Computed values

DFT-PBEsol run on tetragonal ThCo2Sn2 (space group P4/nmm, #129), (100) surface plane, 8.8 Å film finished: DOS within ~0.2 eV of EF = 0.858 states/eV per atom, maximum local spin moment = 0.000 Bohr magnetons
DFT-PBE run on La8Te (space group P-62m), neutral La vacancy (13-fold site), 27-atom cell finished: DOS within ~0.4 eV of EF = 1.284 states/eV per atom
DFT-PBE run on trigonal ZrTa2C3 (space group P-3m1, #164), (10-10) surface plane, 8.3 Å film finished: work function Φ = 4.6 eV
DFT-PBE run on CO2 (space group P3221), (0001) surface, 6.1 Å film (remark: doubtful: it includes the strain energy of another functional's geometry) finished: surface energy γ = -1.2 J/m^2
DFT-PBE run on trigonal MgCdS2 (space group P3m1, #156), (11-20) surface plane, 8.2 Å film finished: ionization energy = 6.3 eV
DFT-PBEsol run on rhombohedral Co2PdNi (space group R-3m, #166), (11-20) surface plane, 6.4 Å film finished: surface energy γ = 2.3 J/m^2
PBEsol+D3(BJ)-ATM run on GaAl4PAs4 (space group R3m), (11-20) surface, 6.0 Å film finished: ionization energy = 5.3 eV
DFT (LDA) run on monoclinic InGa2AlAs4 (space group Cm, #8) finished: average volume per atom = 23 Å^3/atom
r2SCAN+rVV10 run on tetragonal Ba3Sc2O6 (space group I4/mmm, #139), (101) surface plane, 4.0 Å film finished: ionization energy = 4.4 eV
DFT-PBE run on tetragonal CoCdAs (space group P4/nmm, #129), (100) surface plane, 8.0 Å film (remark: doubtful: it includes the strain energy of another functional's geometry) finished: surface energy γ = 0.6 J/m^2
PET-OMat-S+D3(BJ) (machine-learned potential) run on trigonal ZrSnS3Se (space group P3m1, #156), neutral antisite S on the Se sublattice (SSe), 24-atom cell, from the pure elements finished: defect formation energy = -0.5 eV
DFT-PBEsol run on tetragonal Pd5GaAs (space group P4/mmm, #123), Ge at the Ga position (GeGa), 1 in 4 finished: DOS within ~0.4 eV of EF = 0.224 states/eV per atom